According to r²SCAN, Au3Sn6BiSb2 in C2/m (+1.5% uniaxial strain along [001], other dimensions held) (remark: without LO-TO splitting) has a top zone-centre optical mode of 121 cm⁻¹.